Simulation summary

With r2SCAN+D3(BJ), we obtain for Y6SiC2I6 (C2/m, #12) a hole conductivity effective mass (directional harmonic mean) of 0.614 m0 and an energy relative to the composition-weighted average of Y2CI2 and Y2SiI2 in their R-3m forms of 25.34 meV atom⁻¹.

Calculations on ordered Ga0.25Al0.75P0.5Sb0.5 (Cm, #8) with DFT (PBEsol) (remark: doubtful) yield a hole conductivity effective mass (directional harmonic mean) of 0.201 m0.

With r2SCAN meta-GGA, we obtain for Cu2Bi2HfO4SeS (Cmcm, #63) (remark: doubtful) a hole conductivity effective mass (directional harmonic mean) of 0.781 m0.

With r2SCAN+D3(BJ), we obtain for a sheet of ordered GaTe0.5Se0.5 (P63mc, #186) (2 layers thick) a hole conductivity effective mass (directional harmonic mean) of 0.206 m0.

Calculations on a sheet of In5GaSe3S3 (Cm, #8) (1-layer) with r2SCAN+D3(BJ) (remark: doubtful) yield a hole conductivity effective mass (directional harmonic mean) of 3.073 m0.

With r2SCAN+D3(BJ), we obtain for SnGe4Si (Cm, #8) a hole conductivity effective mass (directional harmonic mean) of 0.061 m0.

With SG4, we obtain for ordered In0.3Ga0.5Al0.2P0.6As0.4 (C2, #5) a hole conductivity effective mass (directional harmonic mean) of 0.171 m0 and an energy relative to the composition-weighted average of In4AlP3As2 and Ga4AlP3As2 in their I-4m2 forms of 13.16 meV atom⁻¹.

Calculations on MgZn5Se4Te2 (P31m) with GLLB-SC yield a hole conductivity effective mass (directional harmonic mean) of 0.319 m0.